Calculated properties

Crystal; Space group; Case; Method; Remark; Result
hexagonal GeO2; -; interstitial H atom, charge 0, spin 1/2, about C1 symmetry, nucleus: O with 2 Ge at 1.73 to 1.79 Å, 1.79 Å from the atom with the most spin; r2SCAN on HSE06 geometries; "this charge is never the stable one; in a test radical the isotropic part was over 25% off the all-electron value"; "a_iso(¹⁷O) -119 MHz; ¹⁷O axial hyperfine parameter b with A∥ = a + 2b -6.35 MHz"
complex formation step NH3 + [Fe(NH3)5(H2O)]³⁺ ⇌ [Fe(NH3)6]³⁺ + H2O in aqueous medium; -; -; ωB97M-V/SMD//B3LYP-D4 with 12 explicit outer waters; "this method missed its lab check; the method's mean absolute error on like measurements is 1.8 log units"; "common logarithm of the equilibrium binding constant at 25 °C 3.2; standard reaction Gibbs energy at 25 °C -18.1 kJ mol⁻¹"
zinc blende AlN with Ga on 83.3% of the cation sites; -; stress-free, one quasi-random Ga40Al8N48 cell; r2SCAN+rVV10; -; "Ga effective coordination number 4.0; mean bond length around Ga 1.944 Å; Al effective coordination number 4.0; mean bond length around Al 1.891 Å; N effective coordination number 4.0; mean bond length around N 1.934 Å"
Ga-Zn-O in the amorphous phase (Ga:Zn at. ratio 1:5); -; "Zn atom (neighbours O at 1.95, 1.96 and 1.99 Å; nearest metal Zn at 2.86 Å; 1.92 Å from the defect) at an O vacancy (charge +1; the missing O was bonded to 1 Ga and 3 Zn; nearest metals Ga at 1.7 Å, Zn at 1.9 Å, Zn at 2.2 Å, Zn at 2.7 Å and Zn at 3.3 Å)"; r²SCAN; "a learned potential made the glass; the structure isn't a minimum in HSE06; this form is never the stable one in HSE06"; "s-projected atomic spin population (PAW sphere) 0.038 electrons; p-electron spin moment of the atom within its PAW sphere 0.044 electrons; atomic d spin population ρd within the PAW radius 0.008 electrons"
Si; -; complex formed by substitutional Ge and an interstitial N atom, charge -1, atom: Si with 1 N at 1.64 Å, 2 Si at 2.31 to 2.32 Å and 1 Ge at 2.38 Å, 1.6 Å from the defect; PBEsol ΔSCF on r2SCAN geometries; "such values missed their lab check; one k-point can split like atoms by about 0.3 eV; the frozen core may make Si's shifts 10 to 20% too large"; Si 2p core-level shift (CLS) referenced to the ideal bulk crystal -0.59 eV
gaseous HfI4; -; 10 Pa in 100 Pa of N2; unimolecular rate theory on PBE0-D3(BJ); the same calculation in ωB97M-V missed its lab check on main-group rates; "log10 of the upper limit to the total single-step unimolecular decomposition rate in s⁻¹ at 100 °C -32.0; log10 of the upper limit to the total single-step unimolecular decomposition rate in s⁻¹ at 200 °C -21.8; log10 of the upper limit to the total single-step unimolecular decomposition rate in s⁻¹ at 300 °C -15.4; log10 of the upper limit to the total single-step unimolecular decomposition rate in s⁻¹ at 400 °C -11.1"
ScNiSi3; Cmmm; r2SCAN structure, axes c < a < b; r2SCAN + Boltzmann transport with a constant mean free path; not checked against measurements; "Δρ⊥/ρ0 (orbital, averaged over three axes, Bλ = 100 T·nm) 2.5 %; Δρ⊥/ρ0 (orbital, averaged over three axes, Bλ = 1000 T·nm) 57 %; orbital Δρ/ρ (B ∥ I, three-axis average, Bℓ = 100 T nm) 0.90 %; orbital Δρ/ρ (B ∥ I, three-axis average, Bℓ = 1000 T nm) 17 %"
the gas-phase reaction SbMe2(OH) → SbMe2 + OH; -; -; a collision-limit estimate on ωB97M-V//PBE0-D3(BJ); not checked against measurements; "upper-limit estimate of log10(k∞ / s⁻¹) at T = 200 °C -20.5; upper-limit estimate of log10(k∞ / s⁻¹) at T = 300 °C -13.9; upper-limit estimate of log10(k∞ / s⁻¹) at T = 400 °C -9.2"